PBEsol ΔSCF on r2SCAN+rVV10 geometries gives a surface As atom (bonded to 3 Ga, and to Cl of the adsorbate; 0.4 Å below the adsorbate-free surface's top heavy atom) beside reacted Cl2 (split into Cl (on As) and Cl (on Ga)) on clean GaAs(110) (surface coverage 0.74 nm⁻²) (remark: its lab check passed, but had no case like this; its calibration, in a metal, may not carry over; other products may be lower) an As 3d5/2 BE (vs. E_vac of the adsorbate-free surface, one-point calibration to experiment) of 46.83 eV.